DFT results

Cd2P2Se6 (space group R-3); r²SCAN+rVV10; bulk modulus 28 GPa
Sr2FeO4 (space group I4/mmm); DFT (r2SCAN); bulk modulus 125 GPa
CuPt-ordered GaAlAs2 (space group R3m); DFT (r2SCAN); bulk modulus 74 GPa
CsSbAsS4 (space group P-1); r²SCAN+rVV10; bulk modulus 19 GPa
Ag2MgSnSe4 (space group P-42m); DFT (r2SCAN); bulk modulus 49 GPa
Sr2MgH6 (space group P-3); r²SCAN+rVV10; bulk modulus 39 GPa
Mn2CoAl (space group F-43m); DFT (r2SCAN); bulk modulus 106 GPa
Co3Be2B (space group Cmmm); DFT (r2SCAN); bulk modulus 251 GPa
Nb2AuAl3 (space group P63/mmc); DFT (r2SCAN); bulk modulus 166 GPa
IrTe2 (space group C2/m); DFT (r2SCAN); bulk modulus 95 GPa [expt.: IrTe2 (P-3m1): bulk modulus = 126 GPa]
Sm2Pd3Si5 (space group Ibam); DFT (r2SCAN); bulk modulus 136 GPa
X1-Gd2SiO5; DFT (r2SCAN); bulk modulus 138 GPa